Relaxed structures from a DFT study of a Ge dangling bond (backed by two Ge and one O) near the interface of SiO2 on Ge(001)

They can include metastable forms and reference structures, such as a clean host or a free molecule. Learned potentials proposed many of the starting structures, and made any amorphous part.

A reaction's end (ClGe96H4O71Si30, net moment 1 μB), relaxed in r2SCAN:
202
Lattice="11.3532 0 0 0 11.3532 0 -0.0758 -0.4005 28.642" pbc="T T T"
O 11.344 5.698 0.361
O 5.649 11.227 0.367
Ge 9.841 10.118 0.645
Ge 6.953 6.866 0.795
Ge 10.277 4.376 0.868
Ge 6.699 1.122 1.059
Ge 2.014 1.854 1.115
Ge 3.652 3.698 1.051
Ge 4.521 10.054 1.051
Ge 1.135 6.787 1.164
Ge 8.434 5.455 2.151
Ge 11.171 8.577 2.158
Ge 0.054 2.741 2.289
Ge 5.662 8.334 2.305
Ge 8.44 11.27 2.272
Ge 5.459 2.729 2.37
Ge 2.707 5.461 2.44
Ge 2.863 11.294 2.375
Ge 9.897 1.327 3.65
Ge 9.815 7.019 3.576
Ge 1.332 9.838 3.641
Ge 7.025 4.11 3.656
Ge 4.194 6.942 3.701
Ge 7.094 9.773 3.714
Ge 4.222 1.272 3.886
Ge 1.316 4.11 3.882
Ge 8.451 2.712 5.082
Ge 5.635 5.54 5.105
Ge 11.218 5.62 5.105
Ge 2.745 8.393 5.066
Ge 8.472 8.358 5.126
Ge 11.291 11.245 5.09
Ge 2.765 2.69 5.24
Ge 5.668 11.177 5.173
Ge 7.069 1.283 6.547
Ge 9.825 4.17 6.51
Ge 1.336 6.994 6.526
Ge 7.028 6.96 6.533
Ge 4.166 9.782 6.523
Ge 9.884 9.805 6.52
Ge 1.316 1.276 6.576
Ge 4.216 4.141 6.561
Ge 11.249 2.743 7.919
Ge 2.765 5.561 7.939
Ge 5.588 8.362 7.923
Ge 2.751 11.207 7.948
Ge 5.627 2.704 7.957
Ge 8.429 5.552 7.963
Ge 11.288 8.406 7.963
Ge 8.464 11.21 7.954
Ge 4.18 1.276 9.349
Ge 9.857 1.319 9.341
Ge 1.335 4.13 9.345
Ge 7.002 9.78 9.339
Ge 7.032 4.128 9.382
Ge 4.191 6.966 9.365
Ge 9.866 6.964 9.375
Ge 1.333 9.829 9.39
Ge 2.771 8.4 10.749
Ge 11.26 -0.062 10.774
Ge 2.745 2.692 10.753
Ge 8.435 2.688 10.782
Ge 5.606 5.538 10.783
Ge 11.288 5.534 10.787
Ge 8.415 8.382 10.772
Ge 5.579 11.186 10.756
Ge 9.791 9.895 12.149
Ge 7.014 1.236 12.164
Ge 1.325 1.322 12.232
Ge 4.172 4.101 12.159
Ge 9.857 4.093 12.199
Ge 1.377 6.99 12.151
Ge 7.018 6.958 12.221
Ge 4.143 9.809 12.21
Ge 11.264 8.48 13.433
Ge 5.548 2.596 13.536
Ge 2.688 -0.146 13.645
Ge 8.445 5.494 13.607
Ge 2.841 5.59 13.554
Ge 5.57 8.396 13.609
Ge 8.374 -0.124 13.674
Ge -0.013 2.8 13.676
Ge 9.958 7.003 14.826
Ge 6.988 3.963 14.924
Ge 4.111 1.254 15.041
Ge 1.386 4.313 15.033
Ge 1.307 9.721 15.037
Ge 4.217 6.97 15.051
Ge 6.918 9.784 15.083
Ge 10.479 1.688 15.68
Ge 0.487 6.298 16.209
Ge 8.621 8.462 16.206
Ge 3.017 3.032 16.3
Ge 5.495 5.276 16.308
Ge 2.346 7.912 16.276
Ge 5.434 -0.187 16.513
Ge 8.552 2.88 16.477
Ge 11.022 10.825 16.526
H 0.08 2.383 16.692
O 9.649 9.774 16.754
O 4.198 4.221 16.89
Cl 9.405 4.795 16.992
O 6.471 0.93 17.398
O 8.189 7.699 17.729
H 2.583 8.276 17.736
O 6.451 5.646 17.762
O 4.535 10.358 17.833
O 2.441 2.375 17.853
O 11.216 6.52 17.873
O 5.594 7.994 18.142
O -0.009 -0.196 18.244
O 8.286 2.471 18.184
Si 6.895 7.056 18.433
Si 6.903 1.814 18.683
O 1.237 4.544 18.735
Si 5.122 9.317 18.937
O 5.806 2.931 19.026
Si 2.201 3.319 19.142
Si 0.256 5.727 19.225
O 8.957 10.581 19.424
Si 10.567 10.682 19.584
O 3.542 4 19.698
O 6.427 9.867 19.693
O 7.123 0.981 20.038
O 7.275 7.003 20.026
O 4.008 8.903 20.014
O 11.061 9.2 19.997
O 10.4 5.063 20.071
O 0.978 6.864 20.122
Si 5.044 3.75 20.169
Si 7.594 10.806 20.251
O 1.601 2.449 20.367
O 5.62 5.208 20.456
O 10.903 0.384 20.761
Si 0.538 8.201 20.917
O 9.636 2.686 21.109
Si 6.902 5.874 21.136
Si 9.621 4.303 21.263
O 8.092 4.796 21.253
Si 3.413 8.418 21.429
O 1.878 8.928 21.473
O 5.093 2.994 21.599
O 3.405 6.795 21.556
Si 10.452 1.484 21.847
O 7.796 10.554 21.829
Si 1.615 2.922 21.923
O 1.684 4.567 21.88
O 11.039 7.697 22.204
Si 2.674 5.71 22.523
O 0.354 2.183 22.588
O 6.502 6.387 22.631
O 4.261 9.09 22.632
O 10.328 4.641 22.69
O 2.875 2.439 22.797
Si 4.244 3.285 22.949
O 9.618 0.713 23
Si 8.159 0.054 23.159
O 3.869 4.845 23.208
O 7.145 1.288 23.392
O 1.77 6.588 23.542
O 4.825 0.162 23.606
Si 0.358 7.393 23.649
Si 4.369 10.01 23.957
O 8.336 5.345 24.122
O 5.1 2.736 24.182
Si 9.919 5.128 24.171
Si 7.075 6.327 24.156
Si 5.785 1.281 24.257
O 0.592 8.832 24.327
O 8.007 10.39 24.406
O 10.69 6.505 24.517
O 7.551 7.817 24.533
O 2.913 10.141 24.628
O 5.522 9.415 24.939
Si 7.123 9.248 25.136
Si 1.636 9.489 25.348
O 10.221 4.078 25.367
O 6.145 5.736 25.37
O 6.089 1.01 25.83
O 8.298 2.426 26.066
O 0.824 10.584 26.231
O 2.204 8.302 26.291
Si 9.213 3.67 26.568
H 9.688 7.91 26.646
O 7.532 9.259 26.713
Si 6.879 2.062 26.775
Si 6.556 4.991 26.773
O 6.023 3.456 26.853
O 8.189 4.911 26.91
Si 8.687 8.493 27.564
Si 0.83 10.863 27.828
O 9.966 3.234 27.923
Si 2.456 8.354 27.876
O 1.698 0.847 28.088
O 5.962 5.783 28.065
O 7.222 1.489 28.231
O 3.961 8.824 28.202
H 3.93 3.65 28.258
O 2.113 6.914 28.483
O 1.471 9.508 28.508
O 10.764 -0.308 28.579
O 8.108 7.403 28.59

A reaction's end (ClGe96H3O71Si30), relaxed in r2SCAN:
201
Lattice="11.3532 0 0 0 11.3532 0 -0.0758 -0.4005 28.642" pbc="T T T"
O 0.01 5.7 0.365
O 5.665 11.222 0.363
Ge 9.851 10.115 0.644
Ge 6.956 6.869 0.804
Ge 10.292 4.379 0.865
Ge 6.719 1.12 1.046
Ge 4.532 10.052 1.042
Ge 2.028 1.854 1.121
Ge 3.668 3.695 1.055
Ge 1.156 6.79 1.165
Ge 8.452 5.46 2.152
Ge 11.187 8.576 2.16
Ge 0.067 2.74 2.29
Ge 5.667 8.334 2.311
Ge 8.453 11.267 2.272
Ge 5.482 2.725 2.366
Ge 2.725 5.46 2.441
Ge 2.88 11.291 2.375
Ge 9.836 7.016 3.581
Ge 1.351 9.835 3.645
Ge 9.915 1.32 3.652
Ge 7.047 4.107 3.657
Ge 4.209 6.936 3.71
Ge 7.11 9.769 3.716
Ge 4.245 1.266 3.884
Ge 1.334 4.107 3.883
Ge 8.472 2.705 5.087
Ge 5.656 5.534 5.111
Ge 11.239 5.614 5.111
Ge 2.762 8.387 5.075
Ge 8.492 8.354 5.13
Ge 11.313 11.242 5.097
Ge 2.788 2.685 5.24
Ge 5.687 11.171 5.177
Ge 9.851 4.157 6.516
Ge 1.357 6.985 6.535
Ge 7.051 6.953 6.54
Ge 4.189 9.773 6.529
Ge 9.911 9.796 6.527
Ge 1.344 1.27 6.584
Ge 7.09 1.275 6.553
Ge 4.24 4.131 6.569
Ge 11.279 2.737 7.931
Ge 2.79 5.553 7.947
Ge 5.611 8.355 7.933
Ge 5.65 2.692 7.97
Ge 8.453 5.537 7.965
Ge 11.312 8.394 7.977
Ge 2.777 11.196 7.958
Ge 8.49 11.201 7.957
Ge 9.885 1.306 9.345
Ge 7.03 9.772 9.345
Ge 4.202 1.261 9.366
Ge 1.366 4.124 9.363
Ge 7.06 4.115 9.392
Ge 9.886 6.945 9.381
Ge 4.215 6.955 9.376
Ge 1.367 9.813 9.404
Ge 11.289 -0.077 10.778
Ge 2.771 2.679 10.776
Ge 8.474 2.679 10.79
Ge 5.633 5.526 10.792
Ge 11.315 5.53 10.803
Ge 2.807 8.386 10.775
Ge 8.437 8.358 10.772
Ge 5.614 11.18 10.771
Ge 9.834 9.845 12.128
Ge 7.043 1.233 12.171
Ge 1.337 1.31 12.25
Ge 4.218 4.077 12.173
Ge 9.911 4.064 12.214
Ge 7.04 6.942 12.235
Ge 1.405 6.981 12.178
Ge 4.199 9.788 12.23
Ge 11.305 8.487 13.475
Ge 2.735 -0.153 13.629
Ge 8.402 -0.182 13.633
Ge 5.615 2.607 13.578
Ge 2.844 5.532 13.559
Ge 8.489 5.48 13.594
Ge 11.303 2.713 13.745
Ge 5.606 8.363 13.663
Ge 9.967 6.988 14.822
Ge 4.131 1.258 15.037
Ge 7.035 4.026 14.964
Ge 9.848 1.163 15.087
Ge 1.377 4.281 15.069
Ge 4.194 6.944 15.072
Ge 1.357 9.772 15.07
Ge 6.979 9.769 15.123
Ge 0.488 6.309 16.21
Ge 3.03 3.025 16.32
Ge 5.5 5.283 16.333
Ge 2.339 7.927 16.303
Ge 8.702 8.446 16.257
Ge 8.514 2.705 16.408
Ge 5.446 -0.193 16.497
Ge 11.019 10.876 16.497
Cl 10.125 4.07 16.813
O 4.239 4.185 16.914
O 9.934 9.54 16.863
O 6.441 0.963 17.388
O 6.519 5.623 17.762
O 11.096 6.445 17.833
O 8.233 7.666 17.758
H 2.606 8.256 17.768
O 4.549 10.331 17.806
O 2.399 2.391 17.859
O 5.624 7.971 18.126
O 11.279 0.006 18.189
O 8.238 2.512 18.15
Si 6.925 7.04 18.445
Si 6.871 1.841 18.681
O 1.222 4.578 18.763
Si 5.143 9.298 18.913
O 5.782 2.951 19.05
Si 2.168 3.336 19.149
Si 0.194 5.737 19.209
O 8.951 10.626 19.373
Si 10.561 10.768 19.524
O 3.514 4.01 19.703
O 6.447 9.868 19.655
O 11.111 9.292 19.896
O 7.103 0.994 20.024
O 7.271 7.011 20.046
O 4.039 8.882 19.998
O 10.344 5.073 20.062
O 0.911 6.908 20.067
Si 5.013 3.776 20.18
Si 7.596 10.825 20.221
O 1.574 2.462 20.373
O 5.584 5.241 20.448
O 10.88 0.421 20.747
Si 0.523 8.268 20.85
O 9.597 2.699 21.113
Si 6.869 5.886 21.149
Si 9.578 4.314 21.262
O 8.045 4.793 21.268
Si 3.409 8.427 21.408
O 1.881 8.957 21.413
O 3.375 6.806 21.545
O 5.067 3.037 21.618
Si 10.427 1.505 21.846
O 7.804 10.566 21.796
Si 1.587 2.942 21.926
O 1.652 4.587 21.875
O 11.016 7.8 22.149
Si 2.635 5.733 22.518
O 0.323 2.208 22.592
O 6.462 6.396 22.644
O 4.241 9.106 22.618
O 10.297 4.666 22.679
O 2.846 2.464 22.805
O 9.601 0.723 22.997
Si 4.212 3.314 22.966
Si 8.142 0.063 23.135
O 3.822 4.872 23.228
O 7.122 1.296 23.362
O 1.715 6.628 23.505
O 4.806 0.177 23.604
Si 0.314 7.456 23.598
Si 4.353 10.022 23.947
O 8.301 5.345 24.122
Si 5.772 1.297 24.244
O 5.077 2.751 24.187
Si 9.89 5.168 24.155
Si 7.044 6.333 24.167
O 0.57 8.873 24.312
O 7.983 10.394 24.377
O 10.627 6.573 24.453
O 7.53 7.82 24.54
O 2.9 10.15 24.623
O 5.505 9.424 24.928
Si 7.107 9.26 25.128
Si 1.62 9.503 25.343
O 10.221 4.142 25.366
O 6.123 5.744 25.387
O 6.105 1.024 25.812
O 8.309 2.456 26.054
O 0.818 10.598 26.235
O 2.185 8.311 26.283
Si 9.217 3.704 26.563
H 9.667 7.913 26.637
O 7.529 9.287 26.701
Si 6.896 2.07 26.764
Si 6.548 4.997 26.785
O 6.03 3.457 26.86
O 8.183 4.933 26.916
Si 8.675 8.508 27.558
Si 0.834 10.871 27.833
O 9.974 3.258 27.912
Si 2.458 8.36 27.867
O 1.707 0.852 28.093
O 5.955 5.777 28.085
O 7.242 1.478 28.212
O 3.965 8.831 28.188
H 3.938 3.644 28.259
O 2.123 6.919 28.477
O 1.478 9.514 28.507
O 10.772 -0.302 28.591
O 8.081 7.428 28.584

A reaction's end (ClGe96H4O71Si30, net moment 1 μB), relaxed in HSE06:
202
Lattice="11.3532 0 0 0 11.3532 0 -0.0758 -0.4005 28.642" pbc="T T T"
O 7.983 7.954 -0.002
O 11.273 5.686 0.404
O 5.599 11.19 0.379
Ge 9.841 10.088 0.62
Ge 6.883 6.86 0.818
Ge 10.242 4.356 0.942
Ge 6.668 1.08 1.038
Ge 1.971 1.836 1.125
Ge 3.619 3.668 1.054
Ge 1.1 6.772 1.138
Ge 4.483 10.018 1.073
Ge 8.392 5.46 2.165
Ge 11.148 8.556 2.159
Ge 8.413 11.228 2.248
Ge 0.023 2.712 2.329
Ge 5.604 8.301 2.349
Ge 5.433 2.695 2.359
Ge 2.67 5.444 2.423
Ge 2.82 11.269 2.375
Ge 9.779 7.006 3.585
Ge 9.845 1.292 3.653
Ge 6.978 4.097 3.651
Ge 4.13 6.913 3.725
Ge 7.064 9.747 3.715
Ge 1.291 9.82 3.65
Ge 4.186 1.248 3.88
Ge 1.289 4.098 3.892
Ge 8.399 2.688 5.075
Ge 5.58 5.509 5.111
Ge 11.17 5.593 5.108
Ge 8.432 8.334 5.138
Ge 2.685 8.366 5.082
Ge 11.241 11.217 5.097
Ge 2.732 2.665 5.241
Ge 5.627 11.147 5.169
Ge 7.019 1.262 6.543
Ge 9.775 4.135 6.511
Ge 6.974 6.933 6.535
Ge 1.275 6.963 6.536
Ge 4.118 9.755 6.521
Ge 9.842 9.775 6.531
Ge 1.274 1.248 6.575
Ge 4.173 4.11 6.573
Ge 11.199 2.705 7.921
Ge 2.708 5.527 7.937
Ge 5.53 8.337 7.927
Ge 8.417 11.188 7.943
Ge 5.574 2.665 7.966
Ge 8.368 5.513 7.961
Ge 11.231 8.366 7.98
Ge 2.699 11.169 7.953
Ge 9.814 1.271 9.348
Ge 1.282 4.094 9.344
Ge 6.943 9.775 9.322
Ge 4.12 1.24 9.358
Ge 6.976 4.087 9.39
Ge 4.12 6.936 9.361
Ge 9.79 6.927 9.378
Ge 1.284 9.783 9.401
Ge 8.342 8.374 10.748
Ge 11.21 -0.124 10.79
Ge 2.676 2.644 10.761
Ge 8.391 2.642 10.779
Ge 5.526 5.503 10.768
Ge 11.222 5.492 10.774
Ge 2.711 8.352 10.776
Ge 5.531 11.168 10.767
Ge 6.964 1.212 12.181
Ge 9.834 4.022 12.188
Ge 4.105 4.059 12.152
Ge 1.283 6.939 12.163
Ge 6.924 6.958 12.167
Ge 4.108 9.769 12.211
Ge 9.731 9.827 12.156
Ge 1.273 1.256 12.252
Ge 5.534 2.624 13.549
Ge 2.695 5.478 13.546
Ge 8.381 5.495 13.463
Ge 11.181 8.418 13.483
Ge 5.479 8.332 13.637
Ge 8.317 -0.181 13.682
Ge 11.192 2.617 13.723
Ge 2.67 11.15 13.657
Ge 9.813 6.906 14.817
Ge 6.958 4.122 14.867
Ge 4.113 1.238 15.021
Ge 1.246 4.163 15.046
Ge 4.011 6.936 15.028
Ge 1.23 9.708 15.048
Ge 6.87 9.71 15.103
Ge 9.72 1.213 15.186
Ge 5.398 5.348 16.247
Ge 0.287 6.111 16.207
Ge 3.006 3.007 16.263
Ge 8.682 3.156 16.292
Ge 2.124 7.819 16.298
Ge 8.552 8.356 16.267
Ge 5.492 -0.143 16.483
Ge 10.901 10.788 16.48
O 4.233 4.148 16.775
O 9.843 9.42 16.762
O 6.726 0.834 17.294
H 2.457 8.155 17.749
O 6.212 5.711 17.78
O 10.89 5.945 17.818
O 8.124 7.553 17.781
O 4.51 10.516 17.808
H 0.889 2.297 17.933
O 2.535 2.54 17.931
O 8.068 2.934 17.949
Cl 10.96 2.61 18.021
O 5.607 8.197 18.056
O 0.006 11.011 18.184
Si 6.73 7.089 18.438
Si 7.013 1.858 18.512
O 1.662 4.876 18.781
Si 5.107 9.477 18.903
O 5.649 2.536 19.023
Si 2.547 3.599 19.183
Si 0.346 5.71 19.193
O 8.956 10.395 19.282
Si 10.521 10.739 19.541
O 3.927 4.267 19.664
O 6.359 10.119 19.668
O 7.568 1.11 19.828
O 0.807 7.135 19.803
O 4.039 8.971 19.983
O 6.871 7.025 20.061
Si 7.68 10.887 20.13
Si 5.254 3.543 20.204
O 10.865 4.857 20.259
O 11.053 9.456 20.335
O 1.98 2.66 20.373
O 10.638 0.685 20.494
O 6.415 4.567 20.544
Si 0.558 8.266 20.921
Si 7.09 5.866 21.174
O 9.435 2.925 21.318
O 8.647 5.535 21.312
Si 9.849 4.49 21.44
Si 3.483 8.457 21.4
O 1.942 8.91 21.45
O 3.504 6.832 21.529
O 4.913 2.828 21.606
Si 10.35 1.646 21.748
O 7.86 10.66 21.711
Si 1.689 3.046 21.916
O 1.795 4.688 21.897
O 11.211 7.553 22.198
O 0.358 2.274 22.335
Si 2.815 5.774 22.556
O 4.305 9.137 22.609
O 6.525 6.222 22.66
O 9.679 0.758 22.926
O 10.542 4.663 22.895
O 2.782 2.562 22.998
Si 4.229 3.28 23.001
Si 8.22 0.091 23.077
O 4.005 4.878 23.191
O 7.202 1.312 23.357
O 4.871 0.207 23.56
O 1.953 6.645 23.614
Si 0.509 7.398 23.675
Si 4.419 10.06 23.929
Si 5.848 1.3 24.223
O 5.159 2.754 24.184
O 8.47 5.414 24.202
Si 7.134 6.295 24.171
Si 10.052 5.2 24.327
O 0.691 8.889 24.252
O 8.067 10.377 24.279
O 7.533 7.823 24.453
O 10.856 6.569 24.623
O 2.98 10.202 24.627
O 5.58 9.475 24.898
Si 7.178 9.27 25.054
Si 1.693 9.542 25.319
O 6.219 5.714 25.395
O 10.292 4.162 25.542
O 6.159 1.007 25.786
O 8.335 2.454 26.089
O 0.851 10.612 26.198
O 2.241 8.347 26.259
O 7.623 9.3 26.615
Si 9.229 3.681 26.661
H 9.601 7.721 26.715
Si 6.912 2.05 26.767
Si 6.567 4.967 26.809
O 6.042 3.431 26.858
O 8.192 4.906 27.007
Si 8.65 8.471 27.56
Si 0.818 10.866 27.799
Si 2.424 8.338 27.853
O 9.918 3.183 28.021
O 1.66 0.856 28.093
O 5.931 5.739 28.087
O 7.204 1.437 28.213
H 3.884 3.614 28.253
O 3.927 8.733 28.259
O 1.99 6.9 28.397
O 10.743 -0.342 28.532
O 1.465 9.515 28.474

A reaction's end (ClGe96H4O71Si30, net moment 1 μB), relaxed in HSE06:
202
Lattice="11.3532 0 0 0 11.3532 0 -0.0758 -0.4005 28.642" pbc="T T T"
O 11.318 5.703 0.383
O 5.631 11.217 0.387
Ge 9.853 10.111 0.638
Ge 6.938 6.866 0.797
Ge 10.268 4.373 0.88
Ge 6.687 1.11 1.054
Ge 2.007 1.849 1.118
Ge 3.649 3.689 1.054
Ge 4.515 10.042 1.071
Ge 1.128 6.784 1.15
Ge 8.426 5.458 2.153
Ge 11.171 8.573 2.159
Ge 0.049 2.737 2.294
Ge 5.655 8.323 2.323
Ge 8.438 11.262 2.26
Ge 5.454 2.718 2.375
Ge 2.702 5.461 2.43
Ge 2.852 11.287 2.378
Ge 9.886 1.323 3.646
Ge 9.808 7.018 3.575
Ge 1.323 9.836 3.646
Ge 7.016 4.108 3.654
Ge 4.18 6.936 3.708
Ge 7.094 9.769 3.714
Ge 4.212 1.266 3.888
Ge 1.312 4.113 3.88
Ge 8.442 2.709 5.079
Ge 5.624 5.533 5.105
Ge 11.21 5.619 5.102
Ge 2.734 8.389 5.069
Ge 8.468 8.355 5.128
Ge 11.278 11.242 5.089
Ge 2.758 2.69 5.237
Ge 5.662 11.17 5.17
Ge 7.06 1.281 6.544
Ge 9.817 4.166 6.505
Ge 1.325 6.991 6.527
Ge 7.019 6.956 6.529
Ge 4.157 9.777 6.521
Ge 9.876 9.803 6.523
Ge 1.305 1.274 6.57
Ge 4.207 4.137 6.563
Ge 11.239 2.74 7.916
Ge 2.755 5.558 7.938
Ge 5.577 8.357 7.92
Ge 2.74 11.203 7.941
Ge 5.619 2.699 7.956
Ge 8.419 5.547 7.958
Ge 11.277 8.401 7.964
Ge 8.453 11.208 7.953
Ge 4.167 1.272 9.342
Ge 9.847 1.318 9.34
Ge 1.325 4.125 9.342
Ge 6.989 9.776 9.335
Ge 7.023 4.124 9.38
Ge 4.181 6.961 9.364
Ge 9.855 6.958 9.372
Ge 1.321 9.828 9.386
Ge 2.735 2.687 10.749
Ge 2.756 8.395 10.743
Ge 5.562 11.181 10.749
Ge 11.25 -0.065 10.772
Ge 8.427 2.687 10.781
Ge 5.596 5.533 10.78
Ge 11.277 5.528 10.783
Ge 8.403 8.377 10.765
Ge 1.365 6.983 12.147
Ge 9.781 9.885 12.139
Ge 6.996 1.234 12.152
Ge 1.315 1.318 12.23
Ge 4.162 4.094 12.154
Ge 9.849 4.093 12.201
Ge 7.006 6.955 12.215
Ge 4.123 9.807 12.203
Ge 11.251 8.47 13.427
Ge 5.537 2.591 13.534
Ge 2.83 5.583 13.546
Ge 2.673 -0.152 13.646
Ge 8.437 5.498 13.605
Ge 5.545 8.387 13.591
Ge 8.336 -0.153 13.651
Ge -0.019 2.796 13.674
Ge 9.949 7.001 14.835
Ge 6.986 3.963 14.913
Ge 4.1 1.248 15.041
Ge 1.383 4.306 15.027
Ge 4.205 6.96 15.037
Ge 1.287 9.71 15.03
Ge 6.882 9.766 15.072
Ge 10.517 1.716 15.711
Ge 0.481 6.283 16.207
Ge 8.601 8.475 16.196
Ge 3.015 3.031 16.303
Ge 5.494 5.278 16.298
Ge 2.336 7.903 16.263
Ge 5.426 -0.189 16.514
Ge 8.555 2.882 16.459
Ge 11.007 10.827 16.51
O 9.55 9.881 16.641
H 0.107 2.439 16.708
O 4.207 4.213 16.861
Cl 9.392 4.802 16.968
O 6.463 0.929 17.387
O 6.453 5.665 17.741
O 8.183 7.723 17.726
H 2.586 8.273 17.721
O 4.543 10.354 17.836
O 2.446 2.386 17.858
O 11.227 6.491 17.875
O 8.27 2.481 18.157
O 5.594 7.996 18.156
O -0.005 11.079 18.231
Si 6.898 7.063 18.43
Si 6.904 1.808 18.669
O 1.23 4.525 18.766
Si 5.122 9.318 18.945
O 5.804 2.91 19.036
Si 2.226 3.323 19.153
Si 0.262 5.721 19.236
O 8.964 10.554 19.42
Si 10.571 10.664 19.586
O 3.565 4.039 19.661
O 6.425 9.867 19.701
O 7.149 0.971 20.014
O 7.282 6.991 20.019
O 4.01 8.903 20.021
O 11.055 9.198 20.047
O 10.411 5.071 20.091
O 0.98 6.869 20.121
Si 5.046 3.746 20.166
Si 7.604 10.798 20.242
O 1.683 2.439 20.392
O 5.652 5.183 20.472
O 10.906 0.406 20.723
Si 0.548 8.192 20.938
O 9.65 2.697 21.118
Si 6.924 5.873 21.142
Si 9.64 4.31 21.284
O 8.118 4.809 21.274
Si 3.422 8.42 21.438
O 1.887 8.923 21.48
O 5.041 2.979 21.588
O 3.414 6.8 21.576
Si 10.466 1.485 21.831
O 7.808 10.556 21.818
Si 1.643 2.916 21.943
O 1.715 4.56 21.893
O 11.067 7.677 22.227
Si 2.694 5.707 22.541
O 0.369 2.175 22.573
O 6.526 6.392 22.633
O 4.269 9.1 22.632
O 10.344 4.637 22.713
O 2.871 2.446 22.865
O 9.639 0.701 22.977
Si 4.247 3.285 22.964
Si 8.181 0.047 23.146
O 3.891 4.847 23.222
O 7.17 1.279 23.39
O 4.841 0.174 23.595
O 1.791 6.574 23.565
Si 0.384 7.383 23.671
Si 4.384 10.025 23.95
O 8.357 5.362 24.135
Si 5.809 1.283 24.246
O 5.141 2.743 24.168
Si 9.935 5.13 24.19
Si 7.089 6.332 24.159
O 0.62 8.825 24.337
O 8.031 10.382 24.389
O 10.717 6.497 24.541
O 7.551 7.822 24.536
O 2.93 10.161 24.62
O 5.54 9.436 24.928
Si 7.138 9.258 25.129
Si 1.662 9.502 25.345
O 10.222 4.078 25.386
O 6.161 5.738 25.37
O 6.099 1.015 25.82
O 8.3 2.426 26.081
O 0.843 10.592 26.223
O 2.247 8.325 26.285
Si 9.212 3.669 26.582
H 9.657 7.861 26.66
O 7.551 9.28 26.7
Si 6.876 2.065 26.774
O 6.022 3.458 26.845
Si 6.558 4.989 26.772
O 8.187 4.907 26.919
Si 8.679 8.494 27.567
Si 0.839 10.866 27.819
O 9.954 3.235 27.939
Si 2.459 8.35 27.874
O 1.693 0.852 28.092
O 5.966 5.773 28.067
O 7.192 1.489 28.231
O 3.961 8.78 28.245
H 3.928 3.636 28.258
O 2.066 6.911 28.447
O 1.487 9.516 28.498
O 10.771 -0.324 28.564
O 8.06 7.453 28.617
